Calculated properties

compound & symmetry & functional & remark & magnetic moment per atom [μ_B/atom] \\
\hline
TlSe-type TlInS₂ & - & r²SCAN & - & 0.00 \\
orthorhombic LaO(O₂) & #63 & r2SCANh & the magnetic order is undecided & 0.00 \\
tetragonal AgHg₂InTe₄ & #121 & r²SCAN & - & 0.00 \\
monoclinic CaBi₄O₉ & #13 & r²SCAN & - & 0.00 \\